cubic intermetallic NiAl [Pm-3m, No. 221], ledge along [010] on the (100) surface terminated by the Al layer, unreconstructed, one layer high, from the vicinal (401) surface with terraces 11.4 Å wide, second lowest-energy edge termination in PBEsol at midway chemical potentials, whose least coordinated atom is Al with 6 neighbours, with 0.5 more Al atoms per period than the crystal and its terraces would have, for the Al atom with 12 neighbours within 2.98 Å; DFT-PBEsol; atomic shift from the bulk-truncated position perpendicular to the vicinal plane (positive toward the vacuum): -0.16 Å; mean bond-length relaxation (d − d_bulk)/d_bulk: -2.0 %
initially bare Si(100), with buckled dimers (p(2×2)), then modified (added HF: 3.4 per nm²), recoil ejection of SiF from the surface, kick along the outward normal to the group SiF as a whole, which has 3 Si-Si bonds to the surface and whose Si lies 1.51 Å below the highest atom, 1.18 nm² cell at 0 K; DFT-r2SCAN (remark: Bader's method divides the host's own bonds unreliably); pre-recoil Bader charge QB of the Si that receives the kick: 0.78 e; mean Bader charge ⟨q_Si⟩ of its bonding partners before the recoil: 0.20 e
metal-to-metal interface of fcc Cu(111) with an interfacial Si dose of 7.5 × 10¹⁴ at/cm², listed from the bottom up, close-packed rows parallel, the two leads twinned; LAK + Landauer transport (remark: the same calculation in r2SCAN missed its lab check on sharp joins of pure metals; an idealized interface; a lower structure may exist); RA product: 0.309 fΩ m²; mean probability of electron backscattering at the interface: 25.7 %; ballistic Landauer conductance per unit area: 0.8308 ×10¹⁵ S/m²
splitting of Ir(CH2CHCH2)(CO)* into co-products Ir(CO)* and CH2CHCH2* on the (211) face of iridium; rev-vdW-DF2; breaking Ir-C bond distance at the TS: 2.27 Å; absolute value of the transition-state imaginary frequency, frozen slab: 127 cm⁻¹; net adsorbate charge at the transition state from Bader analysis: -0.08 e; zero-point energy contribution to the forward activation barrier: -0.01 eV
α-quartz SiO2, Ge(Si)-N(O) complex, charge +1, spin 1, about C1 symmetry, nucleus: O with 1 Si at 1.63 Å and 1 Ge at 1.71 Å, 2.7 Å from the atom with the most spin; r2SCAN on HSE06 geometries (remark: in a test radical the isotropic part was over 25% off the all-electron value); isotropic part of the ¹⁷O hyperfine tensor: -8.96 MHz; ¹⁷O dipolar hyperfine coupling T (A∥ = a_iso + 2T): -3.46 MHz
complex of Zr_W and a nearby H adatom in unsupported monolayer 2H-WSe2; r2SCAN+rVV10 (remark: the same atoms are lower as another defect; a lower bound, as the guest's own compounds aren't counted; not checked against measurements); neutral formation energy E_form (W-rich, hcp Zr reference for Zr, gas-phase H2 reference for H): -0.72 eV; neutral formation energy E_form (Se-rich, hcp Zr reference for Zr, gas-phase H2 reference for H): -2.34 eV
C2H6 adsorbate on Mo(111); detailed balance with unit sticking on r2SCAN+rVV10//rev-vdW-DF2 (remark: the same calculation in rev-vdW-DF2 missed its lab check on binding energies); log10 of the desorption rate constant in s⁻¹ at 200 °C: 10.5; log10 of the desorption rate constant in s⁻¹ at 300 °C: 11.1; log10 of the desorption rate constant in s⁻¹ at 400 °C: 11.5
an O vacancy near the interface of Al2O3 on 4H-SiC(0001), 1.8 Å into the amorphous Al2O3 from interface 2, the C face, (000-1), of 4H-SiC against Al2O3, at a site bonded to 3 Al; DFT-HSE06 (remark: one site in one model; the glass itself may hold the carrier; this method missed its lab check); Et − Ev (0/-1), 4H-SiC: 2.42 eV; 0/-1 transition level below the CBM of 4H-SiC: 0.71 eV; 0/-1 trap level above the valence band edge of amorphous Al2O3: 4.70 eV; separation between the amorphous Al2O3 conduction-band edge and the 0/-1 trap level, EC − Et: 0.74 eV
the gas-phase reaction Si(tBu)(OMe)3 → SiH(OMe)3 + Me2C=CH2; transition-state theory on PBE0-D3(BJ) (remark: not checked against measurements); log10 of the first-order rate coefficient at the high-pressure limit, in s⁻¹, at 200 °C: -24.1; log10 of the first-order rate coefficient at the high-pressure limit, in s⁻¹, at 300 °C: -17.7; log10 of the first-order rate coefficient at the high-pressure limit, in s⁻¹, at 400 °C: -13.2
clean Rh(111) surface, surface Rh atom (bonded to 9 Rh, and to F of the adsorbate; level with the adsorbate-free surface's top heavy atom; one of 5 alike) beside reacted SF6 (split into F3S (on Rh) and 3 × F (on Rh)), coverage 1.01 per nm²; RPBE ΔSCF on r2SCAN+rVV10 geometries (remark: its lab check passed, but had no case like this; other products may be lower); EB(Rh 3d5/2) (EF = 0, calibrated to one experimental line): 306.84 eV; XPS chemical shift of Rh 3d5/2 from the substrate component: -0.38 eV
InGaZnO4 quenched into the amorphous state at 270 K ps⁻¹, Ga atom (bonded to 5 O; to 4 O without the defect; 3.57 Å from the defect) at interstitial H (charge -1; as a hydroxyl; nearest metals Zn at 2.4 Å, Ga at 2.4 Å, Ga at 2.8 Å, Ga at 3.4 Å and Ga at 3.6 Å); LAK on r2SCAN geometries (remark: such values missed their lab check; a learned potential made the glass; metals trap two of the electrons, and in HSE06 such forms are almost never as stable as charge +1; includes a lasting rearrangement of the glass); C_Q(⁷¹Ga): -25.3 MHz
TaN [P-6m2], Ag migration by the vacancy mechanism, on Ta's site, paired with a vacancy of Ta; PBEsol on r2SCAN geometries (remark: not checked against measurements); Eb(solute–vacancy), with Eb > 0 for attraction: 0.61 eV